One impact of a neutral 75 eV Ar atom on Si(100)-(2×1), with one Cl on each dimer atom (incident along the normal, aimed at a point 0.1 Å from the highest Si atom, on a line that passes 0.75 Å from Cl 1.9 Å above the top and 0.10 Å from Si at the top, slab at 0 K, depths below the host's highest atom, negative above it) was studied in r2SCAN molecular dynamics (remark: one trajectory, not a mean), where its potential energy gained by the system at time 434 fs equals 27.69 eV and its potential energy gained by the system at time 518 fs equals 25.36 eV.
The recoil ejection of O from the surface of bare a-HfO$_2$ surface (T = 0 K, cell area A = 1.19 nm², E$_{recoil}$ = 11.48 eV, outward and ⊥ surface, O bound to 4 substrate Hf atoms, height −2.20 Å relative to the topmost atom, single trajectory) was studied in r2SCAN molecular dynamics (remark: a learned potential made the glass), where its potential energy gained by the system at time 4.64 fs equals 0.83 eV, its potential energy gained by the system at time 9.56 fs equals 2.58 eV, its potential energy gained by the system at time 14.14 fs equals 4.46 eV, its potential energy gained by the system at time 20.7 fs equals 6.68 eV, its potential energy gained by the system at time 28.84 fs equals 7.96 eV and its potential energy gained by the system at time 36.77 fs equals 8.72 eV.